First-principles data

crystal & space group & case & theory & remark & result \\
\hline
low quartz (silica) & - & O_i–As_Si center, lowest-energy configuration for each charge state & HSE & the supercell may bias an open shell's anisotropy; not checked against measurements & lowest principal elastic dipole moment at charge 0 (positive sign: defect expands the lattice) 0.6 eV; P2 (q = 0), elastic dipole tensor eigenvalue with P1 ≤ P2 ≤ P3 (positive for expansion) 3.1 eV; largest eigenvalue of the defect force-dipole tensor at charge 0 (positive when the defect expands the lattice) 4.0 eV \\
wurtzite aluminum nitride & - & H_i, in the lowest-energy configuration along its migration path & r²SCAN & not checked against measurements & lowest principal elastic dipole moment at charge -1 and EF = Ev (positive sign: defect expands the lattice) 2.5 eV; elastic dipole P_mid (intermediate eigenvalue, positive for outward expansion of the crystal), charge -1, EF = VBM 6.7 eV; maximum eigenvalue of the elastic dipole tensor Pij for q = -1 and EF = E_VBM (positive = expansive) 6.7 eV \\
wurtzite gallium nitride & P6_3mc & S_i, in the lowest-energy configuration along its migration path & GGA-PBEsol & a rival form or path lies close; not checked against measurements & lowest principal elastic dipole moment at charge 0 (positive sign: defect expands the lattice) 18.0 eV; P2 (q = 0), elastic dipole tensor eigenvalue with P1 ≤ P2 ≤ P3 (positive for expansion) 22.5 eV; largest eigenvalue of the defect force-dipole tensor at charge 0 (positive when the defect expands the lattice) 30.7 eV \\
rutile germanium dioxide & - & v_Ge–F_O center, lowest-energy configuration for each charge state & HSEsol & not checked against measurements & lowest principal elastic dipole moment at charge -3 and EF = Ev (positive sign: defect expands the lattice) 4.5 eV; elastic dipole P_mid (intermediate eigenvalue, positive for outward expansion of the crystal), charge -3, EF = VBM 13.4 eV; maximum eigenvalue of the elastic dipole tensor Pij for q = -3 and EF = E_VBM (positive = expansive) 13.9 eV \\
zinc blende silicon carbide & - & Rh_Si, lowest-energy configuration for each charge state & r²SCAN & the spin is unsure; not checked against measurements & lowest principal elastic dipole moment at charge -1 and EF = Ev (positive sign: defect expands the lattice) 4.9 eV; elastic dipole P_mid (intermediate eigenvalue, positive for outward expansion of the crystal), charge -1, EF = VBM 10.3 eV; maximum eigenvalue of the elastic dipole tensor Pij for q = -1 and EF = E_VBM (positive = expansive) 10.3 eV \\
tantalum & Im-3m & v_Ta–Mg_Ta center, in the lowest-energy configuration along its migration path & RPBE & a rival form or path lies close; the same calculation in PBEsol missed its lab check & lowest eigenvalue of the elastic dipole tensor (positive for lattice expansion) -8.3 eV; intermediate eigenvalue of the elastic dipole tensor (positive for lattice expansion) -6.5 eV; maximum eigenvalue of the elastic dipole tensor Pij (positive = expansive) -6.5 eV \\
C54 titanium disilicide & Fddd & N_i, in the lowest-energy configuration along its migration path & GGA-PBEsol & a rival form or path lies close; not checked against measurements & lowest eigenvalue of the elastic dipole tensor (positive for lattice expansion) -0.3 eV; intermediate eigenvalue of the elastic dipole tensor (positive for lattice expansion) 8.0 eV; maximum eigenvalue of the elastic dipole tensor Pij (positive = expansive) 18.1 eV \\
monoclinic ZrO2 & P21/c & Cd on Zr's site, in its lowest form at each charge & HSE & not checked against measurements & lowest principal elastic dipole moment at charge 0 (positive sign: defect expands the lattice) 3.3 eV; P2 (q = 0), elastic dipole tensor eigenvalue with P1 ≤ P2 ≤ P3 (positive for expansion) 10.8 eV; largest eigenvalue of the defect force-dipole tensor at charge 0 (positive when the defect expands the lattice) 13.9 eV \\
β-gallium oxide & - & Cl_O–C_O center, lowest-energy configuration for each charge state & r²SCAN & not checked against measurements & lowest principal elastic dipole moment at charge -1 and EF = Ev (positive sign: defect expands the lattice) 22.1 eV; elastic dipole P_mid (intermediate eigenvalue, positive for outward expansion of the crystal), charge -1, EF = VBM 22.8 eV; maximum eigenvalue of the elastic dipole tensor Pij for q = -1 and EF = E_VBM (positive = expansive) 23.9 eV \\
monoclinic hafnium oxide & P2_1/c & Sn_Hf, lowest-energy configuration for each charge state & HSEsol & not checked against measurements & lowest principal elastic dipole moment at charge -2 and EF = Ev (positive sign: defect expands the lattice) 16.7 eV; elastic dipole P_mid (intermediate eigenvalue, positive for outward expansion of the crystal), charge -2, EF = VBM 17.8 eV; maximum eigenvalue of the elastic dipole tensor Pij for q = -2 and EF = E_VBM (positive = expansive) 27.1 eV \\
beta-silicon nitride & - & O_i–C_N center, lowest-energy configuration for each charge state & r²SCAN & not checked against measurements & lowest principal elastic dipole moment at charge +1 and EF = Ev (positive sign: defect expands the lattice) 7.5 eV; elastic dipole P_mid (intermediate eigenvalue, positive for outward expansion of the crystal), charge +1, EF = VBM 23.0 eV; maximum eigenvalue of the elastic dipole tensor Pij for q = +1 and EF = E_VBM (positive = expansive) 29.4 eV \\
carbon & Fd-3m & Si_i, in the lowest-energy configuration along its migration path & HSE & the same calculation in r2SCAN missed its lab check & lowest principal elastic dipole moment at charge 0 (positive sign: defect expands the lattice) 37.4 eV; P2 (q = 0), elastic dipole tensor eigenvalue with P1 ≤ P2 ≤ P3 (positive for expansion) 42.8 eV; largest eigenvalue of the defect force-dipole tensor at charge 0 (positive when the defect expands the lattice) 87.6 eV \\
alpha-Al2O3 & R-3c & Ir on Al's site, in its lowest form at each charge & r²SCAN & the supercell may bias an open shell's anisotropy; not checked against measurements & lowest principal elastic dipole moment at charge +2 and EF = Ev (positive sign: defect expands the lattice) 6.1 eV; elastic dipole P_mid (intermediate eigenvalue, positive for outward expansion of the crystal), charge +2, EF = VBM 9.3 eV; maximum eigenvalue of the elastic dipole tensor Pij for q = +2 and EF = E_VBM (positive = expansive) 23.8 eV \\
bixbyite In2O3 & Ia-3 & interstitial Zn, in the lowest form on its migration path & HSE & not checked against measurements & lowest principal elastic dipole moment at charge +2 and EF = Ev (positive sign: defect expands the lattice) 7.4 eV; elastic dipole P_mid (intermediate eigenvalue, positive for outward expansion of the crystal), charge +2, EF = VBM 7.4 eV; maximum eigenvalue of the elastic dipole tensor Pij for q = +2 and EF = E_VBM (positive = expansive) 11.6 eV \\
bcc tungsten & - & v_W–Ru_W center, in the lowest-energy configuration along its migration path & GGA-PBEsol & this method missed its lab check & lowest eigenvalue of the elastic dipole tensor (positive for lattice expansion) -15.7 eV; intermediate eigenvalue of the elastic dipole tensor (positive for lattice expansion) -15.1 eV; maximum eigenvalue of the elastic dipole tensor Pij (positive = expansive) -15.1 eV \\
zinc blende cadmium telluride & - & H_i–H_i center, lowest-energy configuration for each charge state & HSE & not checked against measurements & lowest principal elastic dipole moment at charge 0 (positive sign: defect expands the lattice) 1.1 eV; P2 (q = 0), elastic dipole tensor eigenvalue with P1 ≤ P2 ≤ P3 (positive for expansion) 1.5 eV; largest eigenvalue of the defect force-dipole tensor at charge 0 (positive when the defect expands the lattice) 1.5 eV \\